Simulation summary

We ran r2SCAN+rVV10 on the (01-18) surface of Pb3As2 (R-3m) and found that its work function Φ is 3.86 eV.
When a (100)-oriented surface of cubic Laves phase Ir<sub>2</sub>Sr is calculated with r2SCAN, the work function Φ is 3.27 eV.
We ran PBEsol on a (10-10)-oriented surface of hexagonal GeHf<sub>2</sub>N (P6<sub>3</sub>/mmc) and found that its work function Φ is 3.44 eV.
We ran r2SCAN on a (001)-oriented surface of orthorhombic Cd<sub>2</sub>PdY (Cmcm) and found that its work function Φ is 3.80 eV.
We ran r2SCAN on the (310) surface of Zr4NbN4 (I4/m) and found that its work function Φ is 2.65 eV.
We ran r2SCAN on a (10-10)-oriented surface of hexagonal N<sub>2</sub>Sc<sub>3</sub>Si (P6<sub>3</sub>/mmc) and found that its work function Φ is 2.85 eV.
We ran PBEsol on a (110)-oriented surface of tetragonal RuSb<sub>2</sub>Zr<sub>5</sub> (I4/mcm) and found that its work function Φ is 3.96 eV.
When a (001)-oriented surface of orthorhombic CaCuMg<sub>3</sub> (Pnma) is calculated with r2SCAN, the work function Φ is 2.77 eV.
When the (0001) surface of Sc2C (P-3m1) is calculated with r2SCAN, the work function Φ is 3.77 eV.
When a (111)-oriented surface of cubic HfPd<sub>3</sub> (Pm-3m) is calculated with r2SCAN, the work function Φ is 4.82 eV.
We ran r2SCAN on a (001)-oriented surface of monoclinic Al<sub>3</sub>Pd (P2<sub>1</sub>/m) and found that its work function Φ is 4.50 eV.
When a (010)-oriented surface of monoclinic TiV<sub>4</sub>W (C2/m) is calculated with r2SCAN, the work function Φ is 4.76 eV.
When a (11-22)-oriented surface of hexagonal close-packed titanium is calculated with r2SCAN, the work function Φ is 3.68 eV. Experimentally, Ti (P63/mmc) has a work function of 4.1 eV (polycrystal, preferred literature value).
We ran r2SCAN on a (11-24)-oriented surface of hexagonal FeGaMn (P6<sub>3</sub>/mmc) and found that its work function Φ is 4.29 eV.
We ran r2SCAN+D4 on a (001)-oriented surface of monoclinic S<sub>4</sub>TaZr (P2/m) and found that its work function Φ is 5.30 eV.
We ran r2SCAN on a (001)-oriented surface of tetragonal AgMgZr (P4/nmm) and found that its work function Φ is 3.78 eV.